First-principles data

Ir₂Pt₂Rh (1 0 5) [I4/mmm] was studied in RPBE, where its adsorption energy of atomic nitrogen at the GGA-RPBE level equals -0.04 eV, its adsorption energy of atomic oxygen at the GGA-RPBE level equals 0.72 eV and its RPBE adsorption energy difference E_ads(N) − E_ads(O) equals -0.76 eV.
CRu₃Zr (1 0 0) [Pm3̄m] was studied in RPBE, where its adsorption energy of atomic nitrogen at the GGA-RPBE level equals -1.49 eV.
LaNi₂Si₄Tb (0 1 1) [Amm2] was studied in RPBE, where its adsorption energy of atomic nitrogen at the GGA-RPBE level equals -1.00 eV.
Within RPBE, AuLa₂Pd (0 0 1) [Pmma] is found to have an adsorption energy of atomic nitrogen at the GGA-RPBE level of -0.79 eV.